* tetragonal Na5(BrO3)4F·2H2O [No. 79]: r2SCAN+rVV10 volumetric mass density 2.64 g cm⁻³, cohesive energy of the solid 3.05 eV atom⁻¹
* KLiLu2O4 [P-3m1]: HSE (remark: without LO-TO splitting) highest optical phonon frequency at Γ 870 1/cm
* tetragonal Hg3BeS4 [No. 121]: r2SCAN, of the electrons alone, at long wavelengths double refraction 0.052, RI 2.815
* Ni3Ge [Pmmn], (211) surface, no spin: r²SCAN work function Φ 4.89 eV
* trigonal Li2InGa2Si2As [No. 156]: r2SCAN+rVV10 net magnetization 0.00 μB/atom
* BeCN2 [Pna21]: r²SCAN bulk modulus K 327 GPa
* orthorhombic GaAlTe3 [No. 36]: r²SCAN computed minimum direct band gap 0.30 eV, computed Eg^SOC 0.32 eV
* CsAsO3 [Pna21]: r²SCAN cell volume per atom 21.9 Å³/atom
* Na2Li2BaBi2 [R-3m], (0001) surface: r2SCAN+rVV10 surface energy 0.32 J m⁻²
* antiperovskite Mg3SbN: r2SCAN with the gap of HSE06, with independent particles extinction coefficient k of the film at 365 nm 1.30, film refractive index at 365 nm 4.29
* AlV3O6F2 [Pmm2], temperature: 300: HSE fractional four-phonon scattering rate Γ4/Γ_tot of heat-carrying phonons at 300 K from the HSE06 Boltzmann transport equation (BTE) 3.6 %, cutoff MFP giving half of the total lattice thermal conductivity at 300 K by the BTE with the HSE06 hybrid functional 35.5 nm
* LiYSi [P63/mmc]: GGA-PBEsol volumetric mass density 3.61 g cm⁻³, energy above the lowest-energy combination of other phases 72 meV atom⁻¹, total DOS at the Fermi energy 0.31 per eV per atom
* Ge2As2Te5 [P-3m1]: HSE computed minimum direct band gap 0.53 eV
* AgCu5O3 [P-3m1]: r2SCANh net magnetization 0.00 μB/atom
* rhombohedral Li2MgMo6CN8 [No. 160]: r²SCAN formation energy from the elements -0.74 eV atom⁻¹
* RaFe2As2 [I4/mmm]: r²SCAN volumetric mass density 7.20 g cm⁻³, energy above the lowest-energy combination of other phases -79 meV atom⁻¹, cohesive energy of the solid 3.93 eV atom⁻¹, total DOS at the Fermi energy 0.05 per eV per atom
* lime (calcium oxide), temperature: 600: Boltzmann equation in r2SCAN average lattice thermal conductivity at 600 K (r2SCAN) 12.4 W/(m K), lattice thermal conductivity along the least conductive direction at 600 K (BTE, r2SCAN) 12.35 W/(m K), ratio of κL in the most conductive direction to that in the least conductive at 600 K (Boltzmann transport, r²SCAN) 1.00, mean ratio of phonon line width to phonon frequency at 600 K (DFT-BTE, r2SCAN) 4.00 %, ratio of coherence conductivity κc to total lattice thermal conductivity κL at 600 K (BTE with the r2SCAN functional) 2.00 %
* monoclinic WO3 (tungsten trioxide) [No. 14]: DD-r2SCANH with spin-orbit coupling difference between the lowest direct and fundamental band gaps (E_dir − Eg) in DD-r2SCANH 0.00 eV
* orthorhombic BaGaSi5 [No. 62]: GGA-PBEsol volumetric mass density 4.08 g cm⁻³, energy above the lowest-energy combination of other phases 10 meV atom⁻¹, total DOS at the Fermi energy 0.15 per eV per atom
* tetragonal Ti3N5 [No. 129]: r2SCAN, harmonic lowest zone-center optical phonon frequency from r2SCAN (imaginary modes shown as negative) 42 1/cm, r2SCAN maximum zone-center phonon frequency without the nonanalytic correction 2114 1/cm, min. cell-doubling phonon freq. (r2SCAN, imaginary as negative) 24 1/cm, r2SCAN most negative phonon frequency (0 if no imaginary modes) 0 1/cm, highest r2SCAN phonon frequency 2114 1/cm, average phonon frequency ⟨ω⟩ calculated with r2SCAN 433 1/cm
* cubic KBa3Ca12Nb16O48 [No. 202]: r²SCAN net magnetization 0.00 μB/atom
* trigonal YAl7N8 [No. 156]: r2SCAN, for one domain at 0 K unsigned longitudinal piezoelectric modulus d in the c direction 6.5 pC/N
* monoclinic Cs3Bi2V3O12 [No. 9]: r²SCAN cell volume per atom 18.0 Å³/atom
* monoclinic Cu2AgSnP7 [No. 11]: r²SCAN volumetric mass density 4.69 g cm⁻³, energy above the lowest-energy combination of other phases 29 meV atom⁻¹, cohesive energy of the solid 3.54 eV atom⁻¹
* trigonal ThCuPSe [No. 156]: r²SCAN bulk modulus K 76 GPa
* AuSi [Pmma]: r²SCAN volumetric mass density 9.78 g cm⁻³, energy above the lowest-energy combination of other phases 48 meV atom⁻¹, cohesive energy of the solid 4.01 eV atom⁻¹, total DOS at the Fermi energy 0.17 per eV per atom
* orthorhombic CoIrSb6 [No. 59]: r²SCAN bulk modulus K 99 GPa
* monoclinic CdSn2I6 [No. 12]: r2SCAN+rVV10 formation energy from the elements -0.58 eV atom⁻¹
* tetragonal Al8Si [No. 139]: r²SCAN second-highest principal plasma energy divided by the highest 1, fraction of incident solar radiation absorbed by a flat surface 10 %, T_vis (daylight, 200 nm thick film) 0.00 %, LSPR quality factor −ε′/ε″ (λ = 555 nm) 1.86, reflectance at 555 nm 88 %, difference in reflectivity between polarization directions at a wavelength of 555 nm 2 points
* rhombohedral MgW6O12 [No. 146], temperature: 300: HSE largest principal value of the lattice thermal conductivity tensor at 300 K (HSE06, phonon BTE) 14.82 W/(m K), κL,avg (300 K, isotopically pure, BTE, HSE06) 10.62 W/(m K), fractional four-phonon scattering rate Γ4/Γ_tot of heat-carrying phonons at 300 K from the HSE06 Boltzmann transport equation (BTE) 2.1 %, cutoff MFP giving half of the total lattice thermal conductivity at 300 K by the BTE with the HSE06 hybrid functional 158.0 nm, HSE06 lattice thermal conductivity in the a direction at 300 K from the phonon BTE 8.47 W/(m K), lattice contribution to the thermal conductivity along b at 300 K (Boltzmann transport, HSE06 hybrid functional) 8.47 W/(m K)
* ZnTaO3 [P-1]: r²SCAN volumetric mass density 7.14 g cm⁻³, energy above the lowest-energy combination of other phases 122 meV atom⁻¹, cohesive energy of the solid 5.98 eV atom⁻¹
* Sr2BiScO6 [P21/c]: r²SCAN net magnetization 0.00 μB/atom